First-principles data

- PbWSiN₄ in P6₃: r2SCAN meta-GGA net magnetization 0.00 μ_B/atom
- Ru₆Ag₅Zn₂Al₂Ge₃ in P4/mmm: r2SCAN meta-GGA net magnetization 0.00 μ_B/atom
- Na₄Li₈Sn₃Sb in P6₃mc: r2SCAN meta-GGA net magnetization 0.00 μ_B/atom
- Sb₂O₅ in C2/c: r2SCAN meta-GGA net magnetization 0.00 μ_B/atom
- NaNdF₄ in P3: r2SCAN meta-GGA (remark: 4f moments left out) net magnetization 0.00 μ_B/atom
- Ti₄Nb₅Re in P4/m: r2SCAN meta-GGA net magnetization 0.00 μ_B/atom
- Mo₃N₂ in P6₃/mmc: vdW-DF-cx net magnetization 0.00 μ_B/atom
- PbInSeI in Pmn21: r2SCAN+rVV10 net magnetization 0.00 μ_B/atom
- AlV₃O₆F₂ in C2/m: r2SCAN+U net magnetization 0.33 μ_B/atom
- CaDyTiNbO₄N₂ in P2₁: MS2 (remark: 4f moments left out) net magnetization 0.00 μ_B/atom
- Tb₄YN₃ in R3m: r2SCAN meta-GGA (remark: 4f moments left out) net magnetization 0.00 μ_B/atom
- Ag6Sn3Ge3Si4P12 in Cm: r2SCAN+rVV10 net magnetization 0.00 μ_B/atom
- ordered Sc₀.₅In₀.₅N in P6̄m2: r2SCAN meta-GGA net magnetization 0.00 μ_B/atom
- Ba₂Sr₂Ga₃Al₃O₁₂Te in P23: r2SCAN meta-GGA net magnetization 0.00 μ_B/atom
- Li2LuCu2Te4 in P-3m1: optB86b-vdW net magnetization 0.00 μ_B/atom
- Cd2BiSb in P212121: r2SCAN+rVV10 net magnetization 0.00 μ_B/atom
- AgGaAl₄ in R3̄m: revTPSS net magnetization 0.00 μ_B/atom
- ordered Ge₀.₈₇₅Si₀.₁₂₅O₂ in Immm: HSE06 hybrid DFT net magnetization 0.00 μ_B/atom
- HfVB₄ in Pbam: HSE06 hybrid DFT net magnetization 0.12 μ_B/atom
- Be₃P₂ in I4̄2d: r2SCAN+rVV10 net magnetization 0.00 μ_B/atom
- Cu₂TiTa₃O₁₁ in Cc: r2SCAN+U (remark: the magnetic order is undecided) net magnetization 0.06 μ_B/atom
- Mn₂Ni₃Sb₂ in Immm: r2SCAN meta-GGA net magnetization 0.00 μ_B/atom
- Al₄Si₄C₇ in R3̄m: r2SCAN meta-GGA net magnetization 0.00 μ_B/atom
- RaGeAs₂ in P2₁/c: HSE06+D3 net magnetization 0.00 μ_B/atom